Simulation summary

With r2SCAN+rVV10, we obtain for a film of hexagonal Ti2AlC(0001) on L10 MnPt(110) a shortest nearest-neighbour distance across the interface of 2.60 angstrom.
With r2SCAN+rVV10, we obtain for a film of zinc-blende BeTe(100) on tetragonal ZnSnAs2(100), coincidence cell 3 a smallest atom-to-atom distance between the two slabs of 2.26 angstrom.
With r2SCAN+rVV10, we obtain for Cmcm ZrSi2(010) on Fm-3m Be2C(111) a shortest nearest-neighbour distance across the interface of 2.06 angstrom and an interface dipole of 1.20 eV.
Calculations on a film of monoclinic Ta2Te3(20-1) on zinc-blende BeTe(110) with r2SCAN+rVV10 yield a shortest nearest-neighbour distance across the interface of 3.70 angstrom and an interface dipole of 0.09 eV.